Simulation summary

additional zinc atom in the amorphous Ru$_{70}$Ta$_{30}$ matrix, largest-void insertion with ionic relaxation, mean of the per-site values / PBEsol on r²SCAN geometries (remark: not checked against measurements; a learned potential made the glass; some hops end in hardly any well; other atoms move most in some hops) / solution energy at the transition state of the lowest-barrier hop (bulk Zn reference): 1.53 eV